Within r2SCAN+rVV10, the (10-10) facet of Mg4NiAu2 intermetallic in R-3m (6.4 Å thin film) is found to have a density of states N(E) averaged over approximately EF ± 0.2 eV of 0.429 states/eV per atom.